Computed values

the (100) θ-Al2Cu surface (I4/mcm) (thickness t = 12.0 Å) was studied in LDA, where its E_vac − EF equals 4.54 eV. Within r2SCAN, a two-dimensional crystal of MoReS4 (Pmmn) (2-layer stack) is found to have an E_vac − EF of 4.52 eV. When TiN (Fm-3m) is measured, the work function is 3.75 eV. Within PBEsol, the (110) surface of rock-salt TiN (Fm-3m) (17.8 Å film) is found to have an E_vac − EF of 3.19 eV. The (010) surface of FeNiB2 (Amm2) (7.3 Å film) was studied in PBE, where its E_vac − EF equals 4.69 eV.